O5PbSr4 (I4/mmm) by SevenNet-l3i5 (machine-learned potential) -> Hill-averaged shear modulus GH 48.22 GPa, E_VRH 120.6 GPa, elastic tensor component C11 144.2 GPa, elastic tensor component C12 53.24 GPa, elastic tensor component C13 43.21 GPa, elastic tensor component C33 156.7 GPa
Co2P2Sm (I4/mmm) by DFT (PBEsol) -> a-axis lattice constant 3.803 angstrom, c 9.624 angstrom, calculated density 7.878 g/cm3, mean distance to the closest neighbouring atom 2.368 angstrom, smallest first-neighbour distance of samarium 2.972 angstrom, longest center-to-vertex distance in the Sm coordination polyhedron 3.067 angstrom
GeO5PbTi (C2/c) by DFT (PBEsol) -> photon energy at which the absorption coefficient reaches 10 μm⁻¹ 2.794 eV, 589 nm reflectivity 22.27 %, n(589 nm) 2.787, Im(ñ) at 589 nm 0.013, n(193 nm) 2.183, Im(ñ) at 193 nm 1.315
MnMo2S2Se4 (P3m1) by DFT-LDA (remark: not the ground state; doubtful: it includes the strain energy of another functional's geometry) -> heat of formation -0.61 eV atom⁻¹
CaH2Te2 (P-3m1) by HISS -> computed minimum direct energy gap 3.534 eV
CdSeTe2Zn2 (P3m1), under uniaxial strain of +0.75% in the [11-20] direction by HSE06 hybrid DFT -> computed bandgap energy 1.01 eV
CsNa2Se4V (I-42m) by DFT-LDA -> heat of formation -0.92 eV atom⁻¹
zirconium(II) iodide (R3m) by OFR2 -> computed minimum direct energy gap 1.233 eV; vs experiment: ZrI2 (α (β-MoTe2 type), P21/m): band gap = 0.1 eV (approximate, electrical)